Simulation summary

crystal & space group & method & result \\
\hline
high-pressure clinoenstatite (MgSiO3) & C2/c & HSE06 & a 9.427 Å; b-axis length 8.853 Å; length of lattice vector c 5.010 Å; β (conventional cell) 103.1 ° \\
Fe$_{2}$PdNi & I4/mmm & GGA-PBEsol & a 3.615 Å; length of lattice vector c 7.354 Å; ρ 9.566 g/cm^3; mean NN distance 2.556 Å; shortest nearest-neighbor distance 2.556 Å \\